{"compound": "magnesium titanium oxide MgTi2O4", "space_group": "I41/a", "method": "r²SCAN+U", "formation energy [eV per atom]": -3.13}
{"compound": "TiTa3O6", "space_group": "R-3", "method": "r²SCAN+U", "formation energy [eV per atom]": -2.84}
{"compound": "ordered Sb2Se1.5S1.5", "space_group": "P21/m", "method": "r²SCAN+rVV10", "formation energy [eV per atom]": -0.30}
{"compound": "CrTa3(PO4)6", "space_group": "R3", "method": "r²SCAN+U", "formation energy [eV per atom]": -2.76}
{"compound": "niobium rhenium selenide Nb3ReSe8", "space_group": "Cm", "method": "r²SCAN+rVV10", "formation energy [eV per atom]": -0.89}
{"compound": "Bi3PdO7", "space_group": "C2221", "method": "DFT (r2SCAN)", "formation energy [eV per atom]": -0.99}
{"compound": "Cd(H2PO3)2·H2O", "space_group": "P-1", "method": "r²SCAN+rVV10", "formation energy [eV per atom]": -1.46}
{"compound": "CuAl0.5In0.5S2", "space_group": "I-42d", "system": "random alloy", "method": "DFT (r2SCAN)", "formation energy [eV per atom]": -0.80}